First-principles data

| Compound | Space group | Theory | Result |
|---|---|---|---|
| InWO4 | P-1 | DFT-r2SCAN | V/N 11.9 Å³/atom |
| YCu$_{2}$ScTe$_{4}$ | P2/m, no. 10 | DFT-r2SCAN | K$_{0}$ 47 GPa |
| CaNiGe2 | Cmcm | DFT-r2SCAN | modulus of rigidity (G) 43 GPa; tensile modulus 110 GPa |
| LiPtPb4 | I4/mcm | DFT-r2SCAN | current spin polarization P (majority minus minority) 0.00 %; minimum plasma frequency over all directions 3.84 eV; highest Drude plasma frequency along any direction 5.98 eV; ρλ product 18.3 10⁻¹⁶ Ω m²; ρλ along the best axis 11.8 10⁻¹⁶ Ω m²; ρλ along the worst axis 25.0 10⁻¹⁶ Ω m² |
| 1:2 ordered perovskite barium zinc tantalum oxide | - | DFT-r2SCAN | magnetic moment 0.00 μ_B/atom |
| Ba2CdGe2O7 | P-421m | DFT-HSE06 | computed smallest direct band-gap energy E$_{g}$,dir 4.78 eV; computed SOC-corrected band gap 4.62 eV; crystal density 5.13 g cm⁻³; ΔE vs. competing phases -19 meV/atom |
| In3Se2S2 | C2/m | phonons alone in r2SCAN, at 300 K | conduction-electron mean free path at 300 K calculated with r2SCAN plus any correction for spin-orbit interaction 4.3 nm; phonon-limited electrical resistivity at 300 K 83.66 micro-ohm cm |
| CdBeTe2 | Pna21 | r2SCAN+rVV10 | formation energy per atom -0.47 eV per atom |